Simulation summary

Within PBE, V2C (P-3m1) (on the lattice of Ta2C) (remark: doubtful) is found to have a polarization-averaged intraband plasma energy of 2.169 eV, a Drude plasma frequency for light polarized in the basal plane of 2.265 eV, a bare c-axis plasma frequency ωp,c of 1.964 eV and a c-axis resistivity scaling figure of merit (ρ0λ) of 22.30 10⁻¹⁶ Ω m². Within PBEsol, WNb3 (P4/mmm) is found to have a θD^el of 246.6 K.